Crystal, Symmetry, System, Functional, Remark, Quadrupole coupling eQVzz/h of ¹⁷O [MHz]
HfO2, Pca21, "pair made of interstitial O and Hf-site Si, charge -1, spin 1/2, about C1 symmetry, nucleus: O with 1 Si at 1.76 Å, 1 O at 1.98 Å and 2 Hf at 2.13 to 2.26 Å, part of the defect and with the most spin", PBEsol on HSE06 geometries, "this charge is never the stable one; the electron may be partly the host's own; the sign means little, as η is near 1", -4.70